Simulation summary

hexagonal Mg<sub>3</sub>Au [P6<sub>3</sub>/mmc]; GGA-PBE; density of states within about 0.4 eV of the Fermi energy 0.310 states/eV per atom
orthorhombic TaNbC<sub>2</sub> [Pmm2]; GGA-PBEsol; density of states within about 0.4 eV of the Fermi energy 0.740 states/eV per atom
trigonal In<sub>2</sub>NP [P3m1], neutral V<sub>N</sub> center, 36 atoms per supercell; DFT-LDA; density of states within about 0.4 eV of the Fermi energy 0.171 states/eV per atom
trigonal TaW<sub>2</sub>MoN<sub>4</sub> [P3m1], neutral Mo<sub>W</sub> center (site 1 of 2), 32 atoms per supercell; GGA-PBE; density of states within about 0.4 eV of the Fermi energy 0.358 states/eV per atom
hexagonal MgGa<sub>3</sub> [P6<sub>3</sub>/mmc]; r2SCAN meta-GGA (remark: doubtful); density of states within about 0.4 eV of the Fermi energy 0.386 states/eV per atom
rhombohedral CoNi<sub>3</sub>Si<sub>8</sub> [R-3m], As<sub>Si</sub> center (site 3 of 4), 12.5% As-doped; GGA-PBE; density of states within about 0.4 eV of the Fermi energy 0.316 states/eV per atom
half-Heusler MgCuSb; revPBE; density of states within about 0.4 eV of the Fermi energy 0.135 states/eV per atom
trigonal GaB<sub>2</sub>As<sub>3</sub> [P3m1], Si<sub>Ga</sub> center (site 2 of 2), 25% Si-doped; GGA-PBEsol; density of states within about 0.4 eV of the Fermi energy 0.227 states/eV per atom
rhombohedral Si<sub>2</sub>CGe [R3m], neutral Si<sub>Ge</sub> center (site 1 of 2), 32 atoms per supercell; DFT-LDA; density of states within about 0.4 eV of the Fermi energy 0.206 states/eV per atom
Ti4Cu2O [F-43m], Li substituting for Cu (6-fold site), 1 in 8; GGA-PBEsol; density of states within about 0.4 eV of the Fermi energy 1.022 states/eV per atom
trigonal Ge<sub>2</sub>SbAuTe<sub>5</sub> [P3m1], Al<sub>Ge</sub> center (site 1 of 2), on 1 of 8 sublattice sites; rVV10; density of states within about 0.4 eV of the Fermi energy 0.502 states/eV per atom
rhombohedral SrHfSb<sub>2</sub> [R-3m], Se<sub>Sb</sub> center, on 1 of 14 sublattice sites; DFT-LDA; density of states within about 0.4 eV of the Fermi energy 0.284 states/eV per atom